First-principles data

MACE-MPA-0+D3(BJ) (machine-learned potential) gives trigonal Hg<sub>2</sub>CdSe<sub>3</sub> [P3m1, trigonal] a volume per atom of 29.5 Å^3/atom.
DFT-PBE predicts that Li4AuInPb2 [R-3m] has a DOS near E<sub>F</sub> (about ±0.2 eV) of 0.320 states/eV per atom.
PBE+D3(BJ) gives orthorhombic InSbS<sub>4</sub> [Cmmm, orthorhombic] (under an applied pressure of 6 GPa) (remark: doubtful) a DOS near E<sub>F</sub> (about ±0.2 eV) of 0.182 states/eV per atom.
MACE-MPA-0 (machine-learned potential) gives trigonal Hg<sub>2</sub>ZnSTe<sub>2</sub> [P3m1, trigonal] (remark: without LO-TO splitting) a highest Γ-point phonon frequency of 246 1/cm.
DFT (LDA) gives hexagonal ZrAsF [P-6m2, hexagonal] (under an applied pressure of 2 GPa) a computed E<sub>gap</sub> of 0.00 eV.
DFT-PBEsol predicts that monoclinic TiSiO<sub>4</sub> [C2, monoclinic] ((010) in-plane biaxial strain of +1%) has a strain energy per atom of 0.344 meV per atom and a ⟨σ<sub>∥</sub>⟩ (tension positive) of 0.505 GPa.
SevenNet-l3i5 (machine-learned potential) gives tetragonal SnHfPb<sub>2</sub>O<sub>6</sub> [P4/mmm, tetragonal] a heat of formation of -1.96 eV per atom.
DFT-PBEsol predicts that cubic NaSb [Fd-3m, cubic] has a lowest optical-branch frequency at the BZ center (negative for an imaginary mode) of -113.8 1/cm.